Crystal & Symmetry & Case & Theory & Remark & Result \\
\hline
monoclinic La$_{12}$AsPS$_{10}$ & C2/m & - & r2SCAN meta-GGA & - & density 5.568 g/cm³; mean distance to the nearest neighbour 2.950 Å; lattice constant a 13.89 Å; lattice constant b 12.58 Å; lattice constant c 7.258 Å; β of the conventional cell 100.0 ° \\
rhombohedral HfNb$_3$O$_6$ & R$\bar{3}$ & lanthanum-for-hafnium substitution, 1 in 4 & r²SCAN+D3(BJ)-ATM & - & substitution energy 1.78 eV \\
monoclinic AuCuF$_6$ & C2 & - & r2SCAN meta-GGA & - & volume 12.3 Å³ per atom \\
In4P3As & P3m1 & neutral P-on-As antisite, 32-atom cell, from the pure elements & mBEEF & doubtful: it includes the strain energy of another functional's geometry & formation energy 0.01 eV \\
rhombohedral ScTi$_2$VO$_6$ & R3 & neutral native titanium interstitial, 40-atom cell, from the pure elements & r2SCAN meta-GGA & doubtful: the reference from which the result counts may be unsound & formation energy 0.43 eV \\
tetragonal ordered Cd$_{0.25}$Hg$_{0.5}$Zn$_{0.25}$Te & P$\bar{4}$2m & antimony-for-zinc substitution, 1 in 4 & r2SCAN meta-GGA & - & calculated widest gap near the Fermi level 0.594 eV; calculated gap between filled and empty levels 0.000 eV \\
MgCd2SnO4 & Amm2 & - & r²SCAN+rVV10 & - & calculated gap between filled and empty levels 0.868 eV \\
orthorhombic CaPd$_2$Sn & Pna2$_1$ & (1 0 0) surface, 11.2 Å film & HSE06 hybrid DFT & - & density of states within about 0.2 eV of the Fermi level 0.457 states/eV per atom \\
WMo3S4Te4 & P-6m2 & - & sX-LDA & - & calculated gap between filled and empty levels 0.000 eV \\
rhombohedral TiNbC & R$\bar{3}$m & neutral vacant niobium site, 24-atom cell, from the pure elements & DFT (PBEsol) & - & formation energy 4.50 eV \\
ZnGa2Se2S2 & Pm & - & PET-MAD-S 1.6 (machine-learned potential) & doubtful: it includes the strain energy of another functional's geometry & formation energy -0.70 eV per atom \\
CV$_2$ & - & (110)-oriented film, about 7 Å thick & DFT-LDA & - & work function 2.88 eV \\